Calculated properties

Ca₂Co₂Cu in Immm, uud state by AM05 -> computed bandgap energy 0.00 eV
Cu₄Ag₂PdIn₃Sn₂ in Pm, uniaxial strain ∥ [001]: +2% by HSE12s -> D(E) averaged from about 0.4 eV below to about 0.4 eV above E_F 0.292 states/eV per atom
C₂H₅N₃O₃ in Cc by rVV10 (remark: doubtful) -> harmonic average of the effective mass of holes over crystal directions 3.402 m_e
Rb₂K₂AgAuP₂ in Pm, biaxial ε_∥ = +1.5%, (010) plane by r2SCAN meta-GGA -> total energy per atom referenced to zero strain 1.848 meV/atom, mean in-plane stress (negative in compression) 0.667 GPa
alpha-TiCr₂, at a pressure of 12 GPa by WC -> D(E) averaged from about 0.2 eV below to about 0.2 eV above E_F 0.526 states/eV per atom
La5As4Bi in I4/mmm by LAK (remark: doubtful: it includes the strain energy of another functional's geometry) -> E_form -1.60 eV per atom
Co₃PtPdNi₇ in Pmmm by SevenNet-l3i5 (machine-learned potential) -> Hill-averaged shear modulus G_H 84.59 GPa, VRH Young's modulus 224.4 GPa, ν_H 0.326, longitudinal acoustic velocity (polycrystalline average) 5.602 km/s, speed of sound (shear waves, polycrystal) 2.844 km/s, Debye temperature Θ_D from the average sound velocity 417.2 K
TiFe₃Ga₂ in P4/mmm by DFT (PBEsol) -> crystallographic density D_x 8.129 g/cm^3, mean nearest-neighbour distance 2.491 Å, unit-cell parameter a 2.917 Å, lattice parameter c 8.517 Å, ⟨d⟩ from the Ga site to its 8 NNs 2.499 Å
AgAs₂BiSe₆, two-dimensional (2D) nanosheet, lattice parameters set to AgP₂BiSe₆ values by DFT-LDA -> computed E_g^dir 0.621 eV
CsH₃Zn₂S₂O₁₀ in C2/m by DFT (PBEsol) (remark: without LO-TO splitting) -> ω_max(Γ) 3722 cm⁻¹
TiRhPtCu in Pmmm, at 3 GPa by DFT (PBEsol) -> atomic volume 13.4 Å³ per atom
GeSc₂Se₄, two-dimensional (2D) nanosheet by LDA (VWN) -> computed E_g^dir 0.812 eV
VNi₇ in Fm3̄m, (001)-plane biaxial strain: +3%, cell clamped out of plane by PET-OMat-S (machine-learned potential) -> total energy per atom referenced to zero strain 24.86 meV/atom, mean in-plane stress (negative in compression) 11.33 GPa
O₂BrF in Cc by PBEsol+D3 -> atomic volume 14.6 Å³ per atom
HfPdNi₂Si₄ in Pm, uniaxial strain ∥ [001]: -1.2% by r2SCAN meta-GGA (remark: doubtful: it relaxed to a cell whose proportions differ from the given one's by over 8%) -> atomic volume 13.7 Å³ per atom
Na₂LiCa₆N₃Se₃ in C2/m, biaxial ε_∥ = -1.5%, (100) plane by DFT (PBEsol) -> total energy per atom referenced to zero strain 3.898 meV/atom, mean in-plane stress (negative in compression) -2.151 GPa
ZnSiSe in P3m1, at a pressure of 1 GPa by rMS-RPBEl -> atomic volume 18.1 Å³ per atom
Lu₂ScNbO₇ in Cm, lattice parameters set to Lu₂AlNbO₇ values by DFT (PBEsol) -> computed E_g^dir 3.975 eV
ordered Cd₀.₅Zn₀.₅S in P4̄m2, biaxial ε_∥ = -1.6%, (110) plane by vdW-DF-cx -> atomic volume 21.8 Å³ per atom
Pb₇Se₃Te₄ in R3̄m, uniaxial strain ∥ [0001]: -0.8% by DFT (PBEsol) -> atomic volume 31.1 Å³ per atom
W3MoO12 in Pmm2 by HSE06@PBE -> computed bandgap energy 1.99 eV
AgTlSiSe4 in I-4 by PBE0 -> computed bandgap energy 2.21 eV
WReS₂Te₂ in Cm by r2SCAN+D3(BJ) -> D(E) averaged from about 0.4 eV below to about 0.4 eV above E_F 0.184 states/eV per atom
Ta8Nb2CrMo in I4/mmm by DFT (PBEsol) -> D(E) averaged from about 0.4 eV below to about 0.4 eV above E_F 1.192 states/eV per atom
CdScPdNi in F4̄3m by DFT (PBEsol) (remark: without LO-TO splitting) -> ω_max(Γ) 220 cm⁻¹
Hf2VS6 in R-3, +3% biaxial strain in the (0001) plane, other dimensions held by rev-vdW-DF2 -> D(E) averaged from about 0.2 eV below to about 0.2 eV above E_F 0.557 states/eV per atom, degree of spin polarisation around E_F 95.81 %, maximum atom-resolved spin moment 1.105 Bohr magnetons, total energy per atom referenced to zero strain 16.69 meV/atom, mean in-plane stress (negative in compression) 4.301 GPa
BaRh₃Zn₂ in P6/mmm by vdW-DF-C09 -> E_form -0.30 eV per atom
Ca₂HfBiO₆ in R3 by SevenNet-l3i5 (machine-learned potential) -> atomic volume 14.3 Å³ per atom
ZnF2 in I4/mmm, on the lattice of FeF2 by DFT (PBEsol) -> mean nearest-neighbour distance 2.175 Å, ⟨d⟩ from the Zn site to its 8 NNs 2.175 Å
Ba₂GaFe₃O₈ in P3 by revTPSS (remark: not the ground state; doubtful: the run may have ended in a false, metastable or unconverged electronic or spin state) -> maximum atom-resolved spin moment 3.721 Bohr magnetons
PuF3 in P63/mmc, +2.4% uniaxial strain along [11-20], other dimensions held by r2SCAN meta-GGA -> magnetization M 1.25 μB/atom
Hf₃Fe in Cmcm by LDA (VWN) -> computed bandgap energy 0.00 eV